Lu4SiSe3 (space group I4/mmm) (spin-orbit: if heavy) was studied in the Boltzmann equation for a metal (r²SCAN, scaled by Ziman's formula, with PBEsol's spin-orbit correction), where its phonon contribution to the resistivity at 77 K from Ziman's formula with the r2SCAN functional and any spin-orbit coupling (SOC) correction equals 3.94 uOhm cm. Au₂Ba (space group P6/mmm, no. 191) (spin-orbit: if heavy) was studied in the Boltzmann equation for a metal (r²SCAN, scaled by Ziman's formula, with PBEsol's spin-orbit correction), where its phonon contribution to the resistivity at 77 K from Ziman's formula with the r2SCAN functional and any spin-orbit coupling (SOC) correction equals 4.66 uOhm cm.